Computed values

* La-Mg-Pd compound LaMg4Pd2 (P4_2/mnm): r²SCAN average Bader charge of La 1.43 e, average Bader charge of Mg 1.35 e, average Bader charge of Pd -3.41 e
* Ca-Pd-Zn-Ga compound Ca2PdZn3Ga4 (P-4m2): r²SCAN ħω_p 5.92 eV, root-mean-square Fermi velocity 8.00 ×10⁵ m/s, bulk resistivity × electron mean free path 11.7 ×10⁻¹⁶ Ω m², smallest principal plasma frequency 4.77 eV, Drude plasma energy (maximum over directions) 6.42 eV, product of bulk resistivity and mean free path (ρ0λ) along the optimal axis 9.85 ×10⁻¹⁶ Ω m²
* zirconium iridium bismuth antimonide (Zr2Ir2BiSb) (Pm): r²SCAN elastic stiffness constant C44 70.0 GPa, elastic stiffness constant C55 69.2 GPa, elastic stiffness constant C66 69.2 GPa, elastic stiffness constant C15 -0.1 GPa, elastic stiffness constant C25 1.0 GPa, elastic stiffness constant C35 -0.3 GPa
* Tb5NiPb3 (P63/mcm): r²SCAN N(EF) with SOC 0.81 per eV per atom
* barium yttrium titanium nitride (BaY2TiN4) (Cmcm): r²SCAN shear modulus G 72.0 GPa, elastic modulus 183 GPa, Poisson's ratio ν 0.27, calculated density 5.45 g cm⁻³, bulk modulus 131 GPa, universal anisotropy index A^U 0.35
* silver magnesium tin sulfide (Ag2MgSnS4) (I-4): r²SCAN elastic stiffness constant C16 -0.2 GPa
* rubidium manganese tin iodide (RbMnSn2I8) (P-1): r2SCAN+U+rVV10 abs(m_spin) on Mn (SOC) 4.52 μB
* LiMg3(PO4)(P2O7) (Pnma): r²SCAN electron effective mass for density of states calculations 0.50 mₑ, conduction-band effective DOS at 300 K 8.8e+18 per cm³, energy difference between the first and second conduction bands 1.39 eV, valence-band hole effective mass 8.9 mₑ, valence-band density-of-states effective mass 8.7 mₑ, effective DOS Nv (T = 300 K) 6.4e+20 per cm³
* lanthanum copper nitride (La4CuN) (Pmmn): r²SCAN average Bader charge of La 0.87 e, average Bader charge of Cu -1.70 e, average Bader charge of N -1.79 e
* bismuth tantalum oxide (BiTa7O19) (P6_322): r2SCAN shifted to the HSE06 gap no(589 nm) 2.29, c-axis refractive index at 589 nm 2.34
* strontium bismuth titanium oxide (Sr2BiTiO6) (R-3): r²SCAN calculated density 6.40 g cm⁻³
* K7(O2)6Cl (R-3): r²SCAN effective DOS Nv (T = 300 K) 2.2e+21 per cm³, energy offset ΔE to the next same-spin valence band 0.00 eV, ΔE to VB top of opposite spin 0.50 eV
* titanium gold antimonide (Ti10AuSb5) (I422): r²SCAN shear modulus G 67.2 GPa, elastic modulus 172 GPa, Poisson's ratio ν 0.28, calculated density 7.28 g cm⁻³, bulk modulus 130 GPa, universal anisotropy index A^U 0.27
* lithium barium yttrium telluride (LiBaYTe3) (Cmcm): r2SCAN+rVV10 hole effective mass along the c axis 0.31 mₑ, a-axis hole mass mh,a 0.83 mₑ, hole eff. mass (b direction) 0.97 mₑ
* LaMgPd4Sb2 (R-3m): r²SCAN La 5d PDOS per atom integrated over occupied states 2.1, EF-referenced center of mass of the occupied La 5d partial DOS -2.36 eV, La 4f PDOS per atom integrated over occupied states 0.2, EF-referenced center of mass of the occupied La 4f partial DOS -1.88 eV, Pd 4d PDOS per atom integrated over occupied states 9.5, EF-referenced center of mass of the occupied Pd 4d partial DOS -3.19 eV
* PuCl5F (Imm2): r2SCAN+rVV10 formation energy from the elements -1.73 eV atom⁻¹
* BaAg2SiSeS3 (Cm): r²SCAN CBM effective mass 0.25 mₑ
* C16H11NOS2 (P-1): r2SCAN+rVV10 average QTAIM atomic volume of C 10.6 Å3, average QTAIM atomic volume of H 6.5 Å3, average QTAIM atomic volume of O 17.5 Å3, average QTAIM atomic volume of N 16.0 Å3, average QTAIM atomic volume of S 24.5 Å3
* C13H9BrOS (P2_1): r2SCAN+rVV10 NN C–H separation 1.08 Å, NN C–O separation 1.24 Å, dNN(C–C) 1.35 Å, NN C–S separation 1.70 Å, NN C–Br separation 1.90 Å
* Rb3Mg2Br2Cl5 (I4/mmm): HSE calculated E_gap 5.72 eV
* RbTl2InBr4 (P2/m): r2SCAN+rVV10 shifted to the HSE06 gap n(0) 2.10, ion-clamped dielectric constant 4.39, index of refraction n for 589 nm light 2.23, zero-frequency electronic birefringence Δn(0) 0.004, refractive-index anisotropy at 589 nm 0.004, threshold energy for direct absorption of 1 per micrometer 2.59 eV
* Mn6O11F (Cm): r2SCAN+U shifted to the HSE06 gap calculated onset–gap separation (E_onset − E_gap) 0.28 eV, threshold energy for direct absorption of 10 per micrometer 1.70 eV, direct optical absorption coefficient α at λ = 589 nm 13 per μm, ideal solar cell efficiency for a 0.5 μm thick absorber with direct absorption only 24.0 %
* strontium nickel boride (SrNi12B6) (R-3m): r²SCAN Ni 3d PDOS per atom integrated over occupied states 8.8, EF-referenced center of mass of the occupied Ni 3d partial DOS -2.42 eV, B 2p PDOS per atom integrated over occupied states 2.8, EF-referenced center of mass of the occupied B 2p partial DOS -4.53 eV
* NH4CsI2 (I4_1/amd): r2SCAN+rVV10 calculated smallest direct gap 4.17 eV, calculated fundamental gap including spin–orbit effects 3.86 eV
* cesium scandium plutonium sulfide (Cs3Sc2PuS6) (C2/m): HSE calculated smallest direct gap 2.28 eV
* cesium promethium dysprosium telluride (Cs3PmDy2Te6) (C2/m): r2SCAN+rVV10 electron effective mass along b 0.41 mₑ, electron effective mass along the a axis 0.41 mₑ, effective mass of electrons along the ab-plane normal 0.61 mₑ
* cesium lead tin chloride (Cs4PbSn3Cl12) (Im-3m): r2SCAN+rVV10 mean atomic volume 34.2 Å³/atom
* Co-Ga compound Co5Ga6 (Immm): r²SCAN worst-axis resistivity scaling figure of merit ρ0 × λ 21.6 ×10⁻¹⁶ Ω m²
* LaY2Au3 (P4/mmm): r²SCAN formation energy from the elements -0.89 eV atom⁻¹
* mercury tin iodide (HgSn2I4) (R-3m): r2SCAN+rVV10 occupied I 5p band center relative to the valence band maximum -2.52 eV
* yttrium niobium cobalt boride (YNbCo4B4) (P4/mmm): r²SCAN zz component of the Y electric-field-gradient tensor in its principal axis system -7.89 ×10²¹ V/m², ηQ(Y) 0.00, zz component of the Nb electric-field-gradient tensor in its principal axis system -8.24 ×10²¹ V/m², ηQ(Nb) 0.00, Nb NQCC (absolute value) 63.7 MHz, highest nuclear quadrupole resonance frequency of niobium 10.6 MHz
* strontium chromium tungsten oxide (Sr2CrWO6) (P2_1/c): r2SCAN+U calculated E_gap 0.57 eV